First-principles data

* first transition state in the aqueous cleavage of the Si-O bond of Si(CH3)(OH)2-OSi(OH)3 (a cluster model of a low-k organosilicate) by F⁻, 3 further explicit waters, etchant at 1 mol/L, associative path; at this point: Si-F forms: ωB97M-V/SMD//B3LYP-D4 Wiberg bond order between the central Si and the leaving O 0.68, partial charge on the central Si from IAO population analysis 1.82 e, leaving O atom charge (IAO) -1.01 e, WBI of the forming Si–F bond 0.26
* second intermediate in the aqueous cleavage of the Si-O bond of SiF3-OSiH3 (a cluster model of SiO2) by water (helped by H3PO4), 3 further explicit waters, etchant at 1 mol/L, associative path; at this point: adduct: ωB97M-V/SMD//B3LYP-D4 Wiberg bond order between the central Si and the leaving O 0.63, partial charge on the central Si from IAO population analysis 2.00 e, leaving O atom charge (IAO) -0.99 e
* intermediate in the aqueous cleavage of the Si-O bond of Si(CH3)2(CH2OC(O)(C(CH3)(=CH2)))-OCH3 by acid hydrolysis with H3O⁺, 3 further explicit waters, etchant at 1 mol/L, associative path; at this point: adduct: ωB97M-V/SMD//B3LYP-D4 Wiberg bond order between the central Si and the leaving O 0.42, partial charge on the central Si from IAO population analysis 1.48 e, leaving O atom charge (IAO) -0.56 e
* first reaction intermediate formed when the H2F3⁻ ion cleaves the Si-O bond of Si(OSiH3)2(OH)-OSiH3 (a model cluster for SiO2) in aqueous solution, 3 further explicit waters, etchant at 1 mol/L, associative path; at this point: adduct: ωB97M-V/SMD//B3LYP-D4 Wiberg bond order between the central Si and the leaving O 0.50, partial charge on the central Si from IAO population analysis 1.89 e, leaving O atom charge (IAO) -0.99 e, Si-F Wiberg bond order (new bond) 0.47